Calculated properties

| Compound | Case | Method | Remark | Result |
|---|---|---|---|---|
| thermal ALD of Mo2N on Mo/N-terminated β-Mo2N(001) from Mo(CO)6, then NH3, then H2 | doses: 10 Pa for 2 s then 100 Pa for 10 s then 100 Pa for 10 s, with 5 s purges | a mean-field microkinetic model on optB88-vdW//rev-vdW-DF2 (worse than guessing on published processes) | this model missed its lab check; the model lacks some of a nitride's states, so a lack of growth may be false; growth from the precursor alone may be false; the model has no sink for the precursor's carbon, so any that stays limits growth; saturation is unsure, as dense layers rebuild the surface; unlimited, CVD-like growth from an endless supply of gas, with solid C favoured; the precursor alone deposits more if its residues can form a compound; not yet steady | net Mo gain per ALD cycle at a substrate temperature of 400 °C 18000 atoms/nm²; net N gain per ALD cycle at a substrate temperature of 400 °C 11000 atoms/nm² |
| thermal MoSi2 ALD on the Si termination of hexagonal MoSi2(10-11) with Mo(PF3)6 in the first half-cycle and SiH3N(CH3)2 in the second | doses: 10 Pa for 2 s then 100 Pa for 10 s, with 5 s purges | a mean-field microkinetic model on r²SCAN+rVV10//rev-vdW-DF2 (worse than guessing on published processes) | this model missed its lab check; saturation is unsure, as dense layers rebuild the surface; no growth of MoSi2, with solid C favoured; that may be false, as this functional puts deposition too far uphill | net Mo gain per ALD cycle at a substrate temperature of 300 °C 0.00 atoms/nm²; net Si gain per ALD cycle at a substrate temperature of 300 °C 0.00 atoms/nm²; net Mo gain per ALD cycle at a substrate temperature of 400 °C 0.00 atoms/nm²; net Si gain per ALD cycle at a substrate temperature of 400 °C 0.00 atoms/nm² |
| Mo5Si3 film grown by thermal ALD from successive MoF5, Si2Cl6 and H2 exposures, in that order, on Si-terminated Mo5Si3(110) | doses: 10 Pa for 2 s then 100 Pa for 10 s then 100 Pa for 10 s, with 5 s purges | a mean-field microkinetic model on r²SCAN+rVV10//rev-vdW-DF2 (worse than guessing on published processes) | this model missed its lab check; growth from the precursor alone may be false; saturation is unsure, as dense layers rebuild the surface; no growth of Mo5Si3; that may be false, as this functional puts deposition too far uphill; a gap in growth may be false, as a full layer can jam in the model | net Mo gain per ALD cycle at a substrate temperature of 300 °C 0.00 atoms/nm²; net Si gain per ALD cycle at a substrate temperature of 300 °C 0.00 atoms/nm²; net Mo gain per ALD cycle at a substrate temperature of 400 °C 0.00 atoms/nm²; net Si gain per ALD cycle at a substrate temperature of 400 °C 0.00 atoms/nm² |
| thermal Mo ALD recipe on Mo(321) with the acetylacetonate MoO2(C5H7O2)2 dosed first and H2O second | doses: 10 Pa for 2 s then 100 Pa for 10 s, with 5 s purges, acac: acetylacetonate | a mean-field microkinetic model on RPBE//rev-vdW-DF2 (worse than guessing on published processes) | this model missed its lab check; every site acts as a step edge in the model; the precursor already loosens a ligand as it lands; the model has no sink for the precursor's carbon, so any that stays limits growth; saturation is unsure, as dense layers rebuild the surface; no growth of Mo; that may be false, as this functional puts deposition too far uphill | net Mo gain per ALD cycle at a substrate temperature of 400 °C 0.00 atoms/nm² |